{"compound": "trigonal PdCo2PtSn2", "space_group": "P3m1, No. 156", "method": "PBEsol+DMFT", "largest long-lived d-shell local moment in the paramagnetic state [μ_B]": 0.934, "largest unscreened (instantaneous) d-shell local moment [μ_B]": 1.607, "quasiparticle mass renormalization": 2.350}
{"compound": "rhombohedral ordered TiGa0.5Al1.5", "space_group": "R-3m, No. 166", "method": "PBEsol+DMFT", "largest long-lived d-shell local moment in the paramagnetic state [μ_B]": 0.136, "largest unscreened (instantaneous) d-shell local moment [μ_B]": 1.651}